Simulation summary

[r2SCAN with spin–orbit coupling] Na4Pd3O8 (R-3m): spin-orbit-induced spin splitting in the valence band = 0.00 meV, valence-band spin-splitting coefficient α = 0.00 eV Å, spin-orbit-induced spin splitting in the conduction band = 0.00 meV, spin-splitting strength α in the conduction band = 0.00 eV Å
[r2SCAN with spin–orbit coupling] LiTaTeO6 (R3): spin-orbit-induced spin splitting in the valence band = 3 meV, spin-orbit-induced spin splitting in the conduction band = 1 meV, spin-splitting strength α in the conduction band = 0.08 eV Å
[r2SCAN with spin–orbit coupling] RbK3Ag2Sb2 (Pm): spin-orbit-induced spin splitting in the valence band = 0.00 meV, spin-orbit-induced spin splitting in the conduction band = 0.00 meV, spin-splitting strength α in the conduction band = 0.06 eV Å
[r2SCAN with spin–orbit coupling] BaAc2PtO5 (P4/mbm): spin-orbit-induced spin splitting in the valence band = 0.00 meV, valence-band spin-splitting coefficient α = 0.00 eV Å, spin-orbit-induced spin splitting in the conduction band = 0.00 meV, spin-splitting strength α in the conduction band = 0.00 eV Å
[r2SCAN with spin–orbit coupling] NaLiCO3 (P-6): spin-orbit-induced spin splitting in the valence band = 0.00 meV, spin-orbit-induced spin splitting in the conduction band = 0.00 meV
[r2SCAN with spin–orbit coupling] Na3P11 (Pbcn): spin-orbit-induced spin splitting in the valence band = 0.00 meV, valence-band spin-splitting coefficient α = 0.00 eV Å, spin-orbit-induced spin splitting in the conduction band = 0.00 meV, spin-splitting strength α in the conduction band = 0.00 eV Å
[r2SCAN with spin–orbit coupling] SrCaGa4O8 (Imm2): spin-orbit-induced spin splitting in the valence band = 5 meV, spin-orbit-induced spin splitting in the conduction band = 0.00 meV
[r2SCAN with spin–orbit coupling] Rb2HfAs2S6 (P-3): spin-orbit-induced spin splitting in the valence band = 0.00 meV, valence-band spin-splitting coefficient α = 0.00 eV Å, spin-orbit-induced spin splitting in the conduction band = 0.00 meV, spin-splitting strength α in the conduction band = 0.00 eV Å
[r2SCAN with spin–orbit coupling] Cs2MgGeO4 (Pc): spin-orbit-induced spin splitting in the valence band = 7 meV, valence-band spin-splitting coefficient α = 0.07 eV Å, spin-orbit-induced spin splitting in the conduction band = 0.00 meV
[r2SCAN with spin–orbit coupling] InSiS3 (P-31m): spin-orbit-induced spin splitting in the valence band = 0.00 meV, valence-band spin-splitting coefficient α = 0.00 eV Å, spin-orbit-induced spin splitting in the conduction band = 0.00 meV, spin-splitting strength α in the conduction band = 0.00 eV Å
[r2SCAN with spin–orbit coupling] As2P (C2/m): spin-orbit-induced spin splitting in the valence band = 0.00 meV, valence-band spin-splitting coefficient α = 0.00 eV Å, spin-orbit-induced spin splitting in the conduction band = 0.00 meV, spin-splitting strength α in the conduction band = 0.00 eV Å
[r2SCAN with spin–orbit coupling] Rb2HgCdBr6 (C2/m): spin-orbit-induced spin splitting in the valence band = 0.00 meV, valence-band spin-splitting coefficient α = 0.00 eV Å, spin-orbit-induced spin splitting in the conduction band = 0.00 meV, spin-splitting strength α in the conduction band = 0.00 eV Å
[r2SCAN with spin–orbit coupling] AgC2N5 (P21/c): spin-orbit-induced spin splitting in the valence band = 0.00 meV, valence-band spin-splitting coefficient α = 0.00 eV Å, spin-orbit-induced spin splitting in the conduction band = 0.00 meV, spin-splitting strength α in the conduction band = 0.00 eV Å
[r2SCAN with spin–orbit coupling] Lu7YO12 (I212121): spin-orbit-induced spin splitting in the valence band = 4 meV, valence-band spin-splitting coefficient α = 0.08 eV Å, spin-orbit-induced spin splitting in the conduction band = 0.00 meV
[r2SCAN with spin–orbit coupling] Fr2AgAsI6 (Fm-3m): spin-orbit-induced spin splitting in the valence band = 0.00 meV, valence-band spin-splitting coefficient α = 0.00 eV Å, spin-orbit-induced spin splitting in the conduction band = 0.00 meV, spin-splitting strength α in the conduction band = 0.00 eV Å
[r2SCAN with spin–orbit coupling] Na3PaGe2Se6 (C2/m): spin-orbit-induced spin splitting in the valence band = 0.00 meV, valence-band spin-splitting coefficient α = 0.00 eV Å, spin-orbit-induced spin splitting in the conduction band = 0.00 meV, spin-splitting strength α in the conduction band = 0.00 eV Å
[r2SCAN with spin–orbit coupling] C12H16CaCl2N4O4 (C2/c): spin-orbit-induced spin splitting in the valence band = 0.00 meV, valence-band spin-splitting coefficient α = 0.00 eV Å, spin-orbit-induced spin splitting in the conduction band = 0.00 meV, spin-splitting strength α in the conduction band = 0.00 eV Å
[r2SCAN with spin–orbit coupling] BaAl2Si3O4N4 (Cmc21): spin-orbit-induced spin splitting in the valence band = 0.00 meV, spin-orbit-induced spin splitting in the conduction band = 0.00 meV
[r2SCAN with spin–orbit coupling] langbeinite-type Tl2Mg2Mo3O12: spin-orbit-induced spin splitting in the valence band = 0.00 meV, spin-orbit-induced spin splitting in the conduction band = 9 meV, spin-splitting strength α in the conduction band = 0.10 eV Å
[r2SCAN with spin–orbit coupling] K3Al2H9 (P63/mmc): spin-orbit-induced spin splitting in the valence band = 0.00 meV, valence-band spin-splitting coefficient α = 0.00 eV Å, spin-orbit-induced spin splitting in the conduction band = 0.00 meV, spin-splitting strength α in the conduction band = 0.00 eV Å
[r2SCAN with spin–orbit coupling] KAgRe2O8 (C2/m): spin-orbit-induced spin splitting in the valence band = 0.00 meV, valence-band spin-splitting coefficient α = 0.00 eV Å, spin-orbit-induced spin splitting in the conduction band = 0.00 meV, spin-splitting strength α in the conduction band = 0.00 eV Å
[r2SCAN with spin–orbit coupling] K3GaO3 (C2/m): spin-orbit-induced spin splitting in the valence band = 0.00 meV, valence-band spin-splitting coefficient α = 0.00 eV Å, spin-orbit-induced spin splitting in the conduction band = 0.00 meV, spin-splitting strength α in the conduction band = 0.00 eV Å
[r2SCAN with spin–orbit coupling] Cs5Nb2S4Br9 (Immm): spin-orbit-induced spin splitting in the valence band = 0.00 meV, valence-band spin-splitting coefficient α = 0.00 eV Å, spin-orbit-induced spin splitting in the conduction band = 0.00 meV, spin-splitting strength α in the conduction band = 0.00 eV Å
[r2SCAN with spin–orbit coupling] Sr3ScP3 (Pnma): spin-orbit-induced spin splitting in the valence band = 0.00 meV, valence-band spin-splitting coefficient α = 0.00 eV Å, spin-orbit-induced spin splitting in the conduction band = 0.00 meV, spin-splitting strength α in the conduction band = 0.00 eV Å
[r2SCAN with spin–orbit coupling] Fr2Te (Fm-3m): spin-orbit-induced spin splitting in the valence band = 0.00 meV, valence-band spin-splitting coefficient α = 0.00 eV Å, spin-orbit-induced spin splitting in the conduction band = 0.00 meV, spin-splitting strength α in the conduction band = 0.00 eV Å
[r2SCAN with spin–orbit coupling] Cs4BeBi2 (R-3m): spin-orbit-induced spin splitting in the valence band = 0.00 meV, valence-band spin-splitting coefficient α = 0.00 eV Å, spin-orbit-induced spin splitting in the conduction band = 0.00 meV, spin-splitting strength α in the conduction band = 0.00 eV Å
[r2SCAN with spin–orbit coupling] FrYSe4 (P4/nbm): spin-orbit-induced spin splitting in the valence band = 0.00 meV, valence-band spin-splitting coefficient α = 0.00 eV Å, spin-orbit-induced spin splitting in the conduction band = 0.00 meV, spin-splitting strength α in the conduction band = 0.00 eV Å
[r2SCAN with spin–orbit coupling] zirconium trisulfide (P21/m): spin-orbit-induced spin splitting in the valence band = 0.00 meV, valence-band spin-splitting coefficient α = 0.00 eV Å, spin-orbit-induced spin splitting in the conduction band = 0.00 meV, spin-splitting strength α in the conduction band = 0.00 eV Å
[r2SCAN with spin–orbit coupling] NaLi3Th2Se6 (C2/m): spin-orbit-induced spin splitting in the valence band = 0.00 meV, valence-band spin-splitting coefficient α = 0.00 eV Å, spin-orbit-induced spin splitting in the conduction band = 0.00 meV, spin-splitting strength α in the conduction band = 0.00 eV Å
[r2SCAN with spin–orbit coupling] open-framework silicon (Si24) (Cmcm): spin-orbit-induced spin splitting in the valence band = 0.00 meV, valence-band spin-splitting coefficient α = 0.00 eV Å, spin-orbit-induced spin splitting in the conduction band = 0.00 meV, spin-splitting strength α in the conduction band = 0.00 eV Å
[r2SCAN with spin–orbit coupling] C16H20S2 (C2221): spin-orbit-induced spin splitting in the valence band = 0.00 meV, spin-orbit-induced spin splitting in the conduction band = 0.00 meV
[r2SCAN with spin–orbit coupling] KH2ICl8 (P-1): spin-orbit-induced spin splitting in the valence band = 0.00 meV, valence-band spin-splitting coefficient α = 0.00 eV Å, spin-orbit-induced spin splitting in the conduction band = 0.00 meV, spin-splitting strength α in the conduction band = 0.00 eV Å